| Crystal | Space group | System | Functional | Remark | Result |
|---|---|---|---|---|---|
| cubic HfN (hafnium nitride) | Fm-3m | Si randomly substituted for Hf, concentration 6% on the hafnium sublattice, 2.9 per 100 sites overall | DFT-PBEsol | - | density 13.6 g cm⁻³; (V − V_perfect)/V_perfect at equal number of lattice sites (uncertainty ≥ 0.5 pp) -1.2 % |
| P21/c-phase ZrO2 with 6.25% of cation sites Y, 6.25% of cation sites Ga and 3.12% of O sites vacant to compensate charge | - | fully relaxed, single Zr28Y2Ga2O62 SQS | r²SCAN+rVV10 | - | density 5.710 g cm⁻³; effective polar vibrational mode frequency 340 cm-1 |
| tetragonal W2N (ditungsten nitride) | I41/amd | H randomly substituted for N, concentration 9% on the nitrogen sublattice, 3.1 per 100 sites overall | DFT-PBEsol | - | density 17.9 g cm⁻³; (V − V_perfect)/V_perfect at equal number of lattice sites (uncertainty ≥ 0.5 pp) -0.6 % |
| wurtzite AlN co-doped with In (12.5% of cation sites) and Y (12.5% of cation sites) | - | fully relaxed, single Al36In6Y6N48 SQS | r²SCAN+rVV10 | - | density 4.230 g cm⁻³; ω_eff,⊥ of the polar phonons (⊥ c) 587 cm-1; effective IR-active phonon frequency for E ∥ c 515 cm-1 |
| polar orthorhombic (Pca21) HfO2 | - | (111) film at -3% biaxial strain | r²SCAN+rVV10 | - | density 10.946 g cm⁻³; effective polar vibrational mode frequency 330 cm-1 |
| polar orthorhombic (Pca21) ZrO2 with Al on 6.25% of the cation sites, Ge on 3.12% of the cation sites and compensating vacancies on 1.56% of the O sites | - | stress-free, one quasi-random Zr29Al2GeO63 cell | r²SCAN+rVV10 | the polar phase is strongly distorted | density 5.858 g cm⁻³; effective polar vibrational mode frequency 264 cm-1 |
| Al-substituted m-phase Hf0.5Zr0.5O2 (P21/c) with an Al cation fraction of 6.25% and a compensating O-vacancy fraction of 1.56% | - | in-plane lattice fixed to the polar phase's (001) plane at -3% biaxial strain, most stable orientation of this phase, one Hf15Zr15Al2O63 special quasirandom structure | r²SCAN+rVV10 | - | density 8.016 g cm⁻³; effective polar vibrational mode frequency 365 cm-1 |
| wurtzite AlN with Ca on 16.7% of the cation sites and Si on 16.7% of the cation sites | - | (0001) film at -3% biaxial strain, one quasi-random Al32Ca8Si8N48 cell | r²SCAN+rVV10 | - | density 3.373 g cm⁻³; ω_eff,⊥ of the polar phonons (⊥ c) 633 cm-1; effective IR-active phonon frequency for E ∥ c 542 cm-1 |
| wurtzite AlN co-doped with Sr (12.5% of cation sites) and Sn (12.5% of cation sites) | - | fully relaxed, single Al36Sr6Sn6N48 SQS | r²SCAN+rVV10 | - | density 4.163 g cm⁻³; ω_eff,⊥ of the polar phonons (⊥ c) 556 cm-1; effective IR-active phonon frequency for E ∥ c 524 cm-1 |
| wurtzite AlN co-doped with Li (12.5% of cation sites) and Ta (12.5% of cation sites) | - | fully relaxed, single Al36Li6Ta6N48 SQS | r²SCAN+rVV10 | - | density 4.433 g cm⁻³ |
| ZrO2 with the monoclinic P21/c structure and dual cation substitution by Al (12.5%) and Ta (12.5%) | - | fully relaxed, single Zr24Al4Ta4O64 SQS | r²SCAN+rVV10 | - | density 6.192 g cm⁻³; effective polar vibrational mode frequency 343 cm-1 |
| polar Pca2₁ ZrO2 with cation-site fractions of 6.25% La and 6.25% Ta | - | (001) layer biaxially strained by -2%, one Zr28La2Ta2O64 quasirandom cell, no configurational averaging | r²SCAN+rVV10 | - | density 6.515 g cm⁻³; effective polar vibrational mode frequency 305 cm-1 |
| m-phase ZrO2 (P21/c) with a cerium content of 6.25% of all cations | - | in-plane lattice fixed to the polar phase's (001) plane at -3% biaxial strain, most stable orientation of this phase, one Zr30Ce2O64 special quasirandom structure | r²SCAN+rVV10 | the monoclinic phase is strongly distorted | density 6.105 g cm⁻³; effective polar vibrational mode frequency 343 cm-1 |
| MoSi2 | I4/mmm | antisite disorder, long-range order parameter 0.50, where 1 is ordered and 0 random | DFT-PBEsol | the lattice partly rebuilt itself on relaxing; a cell changed shape, which a film might not allow | density 5.95 g cm⁻³; (V − V_perfect)/V_perfect at equal number of lattice sites (uncertainty ≥ 0.5 pp) 6.7 % |
| solid Zr(C11H19O4)2(OtBu)2 (C11H19O4 has SMILES CC(C)(C)OC(=O)C=C([O-])OC(C)(C)C) | - | molecular crystal, SG P-1, 4 f.u./primitive cell, disordered structure treated as ordered | rev-vdW-DF2 | - | density 1.212 g cm⁻³ |
| solid Zn(tmeda)(C3F5O2)(Et) (C3F5O2 has SMILES O=C([O-])C(F)(F)C(F)(F)F) | - | crystal of discrete molecules packed in P21/c, 4 f.u. in the primitive cell | rev-vdW-DF2 | - | density 1.581 g cm⁻³; lattice parameter along the unique axis 15.438 Å |
| polar Pca2₁ ZrO2 with cation-site fractions of 3.12% Y and 3.12% Ta | - | fully relaxed, single Zr30YTaO64 SQS | r²SCAN+rVV10 | - | density 6.158 g cm⁻³; effective polar vibrational mode frequency 304 cm-1 |
| polar o-HfO2 with 6.25% of the cations replaced by Mn and 3.12% of the O sites left vacant as compensation | - | fully relaxed, single Hf30Mn2O62 SQS | r²SCAN+rVV10 | - | density 10.099 g cm⁻³; effective polar vibrational mode frequency 307 cm-1 |
| Gd-substituted m-phase Hf0.5Zr0.5O2 (P21/c) with a Gd cation fraction of 6.25% and a compensating O-vacancy fraction of 1.56% | - | in-plane lattice fixed to the polar phase's (001) plane at -2% biaxial strain, most stable orientation of this phase, one Hf15Zr15Gd2O63 special quasirandom structure | r²SCAN+rVV10 | - | density 8.151 g cm⁻³; effective polar vibrational mode frequency 360 cm-1 |
| cubic TiN (titanium nitride) | Fm-3m | Cl randomly substituted for N, concentration 6% on the nitrogen sublattice, 2.9 per 100 sites overall | DFT-PBEsol | - | density 5.42 g cm⁻³; (V − V_perfect)/V_perfect at equal number of lattice sites (uncertainty ≥ 0.5 pp) 3.5 % |
| cubic NiAl (nickel monoaluminide) | Pm-3m | random distribution of interstitial carbon, c = 2.8/100 per lattice site, initialized at the position found in a DFT site search | DFT-PBEsol | the interstitials may not be on their most stable site; many interstitials left their starting site | density 5.97 g cm⁻³; (V − V_perfect)/V_perfect at equal number of lattice sites (uncertainty ≥ 0.5 pp) 2.8 % |
| m-phase Hf0.5Zr0.5O2 (P21/c) with a carbon content of 6.25% of all cations | - | fully relaxed, single Hf15Zr15C2O64 SQS | r²SCAN+rVV10 | - | density 7.604 g cm⁻³; effective polar vibrational mode frequency 359 cm-1 |
| solid Zr(C16H22Si)Cl2 (C16H22Si has SMILES CC(C)(C)c1c[cH-]c([Si](C)(C)c2ccc[cH-]2)c1) | - | molecular crystal, SG P21/c, 4 f.u./primitive cell, disordered structure treated as ordered | rev-vdW-DF2 | - | density 1.532 g cm⁻³; lattice parameter along the unique axis 12.468 Å |
| amorphous Zr2Al2O7 | - | - | r²SCAN+rVV10 | a learned potential made the glass | density 4.74 g cm⁻³ |